DFT results

* C4 Ti2 V3 (space group C2/m), (0 0 1)-oriented surface, 6.3 Å film: DFT-PBEsol density of states within about 0.2 eV of the Fermi level 0.755 states/eV per atom
* La1 N2 V1 (space group P3121), (10-10)-oriented surface, 6.4 Å film: DFT (LDA) density of states within about 0.2 eV of the Fermi level 0.621 states/eV per atom, spin polarisation near the Fermi level 12.48 %, largest spin moment on one atom 1.024 μB
* Bi2 La3 Te1 (space group P-3m1), (11-20)-oriented surface, 6.9 Å film: DFT (LDA) density of states within about 0.2 eV of the Fermi level 0.592 states/eV per atom
* Ge2 Mo1 Si2 W1 (space group Amm2), (0 1 0)-oriented surface, 9.2 Å film: N12 (remark: doubtful) density of states within about 0.2 eV of the Fermi level 0.498 states/eV per atom